monoclinic CuIn2Se3I (Cm, monoclinic) by r²SCAN -> mass density 5.37 g/cm³, signed distance to the hull of all other phases (positive above) 26 meV/atom, E_coh 3.09 eV atom⁻¹
hexagonal BaPd3Sn2 (10-10) (P6mm, hexagonal) by r²SCAN (remark: perhaps lowered by a distortion) -> surface energy σ 0.9 J/m²